First-principles data

3C-silicon carbide (space group F$\bar{4}$3m), chromium substitutional on carbon, charge state +1, 3 unpaired electrons, off-site Cr resembling a vacancy-interstitial pair; r²SCAN + T-matrix (remark: not checked against measurements; the defect's scattering is probably a little low; a weak resonance can come from the cell's size; leaves out scattering by the defect's spin or reorientation); phonon-scattering resonance frequency f$_{res}$: 4.2 THz